DFT results

When rhombohedral magnesium zirconate [R3c, No. 161] is calculated with r2SCAN, the net magnetic moment is 0.00 μB/atom.

We ran r²SCAN+rVV10 on NaBiCu2Cl6 [R-3] and found that its net magnetic moment is 0.00 μB/atom.

We ran r²SCAN, of the electrons alone, at long wavelengths on rhombohedral Ba7 Ho2 O24 Ti7 [R3, No. 146] and found that its refractive index is 2.222 and its birefringence is 0.086.

We ran r2SCAN on tetragonal Al1 Rh4 Tm1 [I4/mmm, No. 139] and found that its volume is 15.0 Å³/atom.

When AuRhS2 [C2/m] is calculated with r²SCAN, of the electrons alone, at long wavelengths, the refractive index is 4.286 and the birefringence is 0.444.

When trigonal Na1 O9 Tc3 [P$\bar{3}$m1, No. 164] is calculated with r2SCAN, the volume is 12.3 Å³/atom.

We ran r2SCAN on rhombohedral Ba1 Lu1 O6 Pb1 Ta1 [R3, No. 146] and found that its net magnetic moment is 0.00 μB/atom.

We ran r²SCAN with independent particles and HSE06's gap, where absorption reaches 1 per μm on cubic pyrochlore cadmium pyroniobate (remark: by direct transitions alone, 0.52 eV above the indirect gap) and found that its photon energy at which absorption reaches 1 per μm is 4.08 eV.